Calculated properties

DD-PBE0 on HSE06 geometries predicts that the F_C–O_i pair in 4H-SiC (4H polytype, charge 0, spin 1/2, on the quasi-cubic site of C, about Cs symmetry, nucleus: Si with 4 C at 1.87 to 1.90 Å, 3.06 Å from the atom with the most spin) (remark: probably depends on the cell's size; the isotropic part lacks core polarization) has an isotropic HFCC of ²⁹Si of -24.0 MHz and an axial component b of the ²⁹Si hyperfine tensor (A∥ = a + 2b) of -1.88 MHz.
DD-PBE0 on HSE06 geometries gives the C_i–O_i pair in diamond cubic Si [Fd-3m] (charge +1, spin 1/2, about Cs symmetry, nucleus: Si with 1 C at 1.81 Å and 3 Si at 2.34 to 2.39 Å, 1.81 Å from the atom with the most spin) (remark: sensitive to the k-mesh; rough, as it's sensitive to the k-mesh; the isotropic part lacks core polarization) an isotropic HFCC of ²⁹Si of 22.3 MHz and an axial component b of the ²⁹Si hyperfine tensor (A∥ = a + 2b) of -2.14 MHz.
hybrid DFT (HSE06) gives the Sn_Si–V_O pair in α-quartz SiO2 (charge +1, spin 1/2, about C1 symmetry, nucleus: Si with 4 O at 1.58 to 1.81 Å, part of the defect, 4.13 Å from the atom with the most spin) (remark: this charge is never the stable one; the isotropic part lacks core polarization) an isotropic HFCC of ²⁹Si of 0.47 MHz and an axial component b of the ²⁹Si hyperfine tensor (A∥ = a + 2b) of -0.31 MHz.
hybrid DFT (HSE06) gives V_Si in sinoite (Si2N2O) (charge +1, spin 1/2, about C1 symmetry, nucleus: Si with 1 O at 1.64 Å and 3 N at 1.70 to 1.72 Å, 1.64 Å from the atom with the most spin) (remark: the state is in doubt; the isotropic part lacks core polarization) an isotropic HFCC of ²⁹Si of 41.3 MHz and an axial component b of the ²⁹Si hyperfine tensor (A∥ = a + 2b) of -1.08 MHz.
PBEsol on HSE06 geometries gives Ge on Si's site in beta-Si3N4 [P63/m] (charge -1, spin 1/2, about Cs symmetry, nucleus: Si with 4 N at 1.65 to 1.74 Å, 3.03 Å from the atom with the most spin, mean of 2 alike) (remark: this charge is never the stable one; the isotropic part lacks core polarization) an isotropic HFCC of ²⁹Si of -41.3 MHz and an axial component b of the ²⁹Si hyperfine tensor (A∥ = a + 2b) of -4.28 MHz.
PBEsol on HSE06 geometries gives the V_Si–H_i pair in zinc-blende Si0.5Ge0.5 [F-43m] (an ordered alloy, charge -2, spin 1/2, about Cs symmetry, nucleus: Si with 4 Ge at 2.40 Å, 6.22 Å from the atom with the most spin, mean of 2 alike) (remark: the isotropic part lacks core polarization) an isotropic HFCC of ²⁹Si of -7.18 MHz and an axial component b of the ²⁹Si hyperfine tensor (A∥ = a + 2b) of -0.88 MHz.